Computed values

regular In–O bond near the a-SiO₂/a-InGaZnO₄ interface (model 2), 0.2 Å into the amorphous SiO2 from interface 2, total charge 0, reaction: In-O + H2 → In-H + H-O / HISS (remark: one path at one site in one model; may include a change elsewhere in the stack; not checked against measurements) / forward reaction barrier 1.39 eV / energy of the transition state relative to the final state 0.34 eV / energy difference between final and initial states, E_f − E_i 1.05 eV
aqueous conversion of [Bi(C4H4O6)(H2O)5]⁺ (distorted pentagonal bipyramidal, singlet, ligand bound by 1 alcohol O and 1 carboxyl O, protonated at alcohol O and carboxyl O) to [Bi(C4H4O6)(H2O)4]⁺ (octahedral, singlet, ligand bound by 1 alcohol O and 1 carboxyl O, protonated at alcohol O and carboxyl O), balanced by liquid water; ligand, in any protonation state: L-tartrate / LC-ωPBE-D3(BJ)/SMD//B3LYP-D4 with no outer waters (remark: not checked against measurements) / change in standard Gibbs free energy at 25 °C -5.2 kJ mol⁻¹
adsorbed SiCl(CH₃)₃ on Ru(0001) / rev-vdW-DF2 / vibrational zero-point energy change accompanying adsorption -0.01 eV / net Bader charge of the adsorbate 0.02 e / work function change upon adsorption at one adsorbate per 1.02 nm² -1.27 eV / largest harmonic frequency of the adsorbed species 3032 1/cm
interstitial B at the Σ9 (221)[1-10] symmetric tilt grain boundary in fluorite CoSi2, solute coverage of one atom per 1.27 nm² / RPBE (remark: not checked against measurements) / change in Griffith work of interfacial separation per solute atom (Rice-Wang, negative if embrittling), solute kept at the site where cleavage finds it -0.07 eV
the gas-phase reaction MoO2Br2 + Si(CH3)(OSiH3)3 → MoO2(CH3)Br + SiBr(OSiH3)3, second reactant: a molecular model of a methyl; surface modeled: a low-k organosilicate / r2SCAN-D4//ωB97X-D3(BJ) (ωB97X-V for some structures) (remark: not checked against measurements; another of the model's groups binds in the highest saddle, which may lie too low) / enthalpy of the singlet transition state relative to the separated reactants at 298 K 173.6 kJ mol⁻¹
gas-phase reaction Si(CH3)3(OC(CF3)(CHC(CF3)(O))) → Si(CH2)(CH3)(OC(CF3)(CHC(CF3)(O))) + CH4 / ωB97M(2)//PBE0-D3(BJ) (remark: not checked against measurements) / Δ_rH(298 K) 141.9 kJ mol⁻¹
W(C2H4)Br adsorbed on W(110) / rev-vdW-DF2 / shortest W(adsorbate)–W(surface) bond length 2.51 angstrom / minimum adsorbate–surface Br–W distance 2.76 angstrom / minimum adsorbate–surface C–W distance 2.21 angstrom / adsorbate W–Br bond length 2.54 angstrom / longest carbon-hydrogen bond length in the adsorbate 1.13 angstrom / adsorbate W–C bond length 2.23 angstrom
peroxo species hosting self-trapped holes (charge state +2) in amorphous In-Ga-Zn-O (cation composition 2:1:2), on atoms within a few Å of an O site at the top of the valence band, originally bonded to Zn at 1.97 Å, Zn at 2.01 Å, In at 2.12 Å, In at 2.15 Å / HISS (remark: a learned potential made the glass; not checked against measurements, and a related check on crystals missed; one site in one model) / (0/2+) defect level below the bottom of the conduction band 2.24 eV / (0/2+) defect level above the top of the valence band 0.99 eV